orthorhombic Ti3MoIr2 in Cmmm (biaxial ε∥ = -0.5%, (001) plane) was studied in PBEsol (remark: without LO-TO splitting), where its maximum zone-center phonon frequency (no LO-TO splitting) equals 299 cm⁻¹.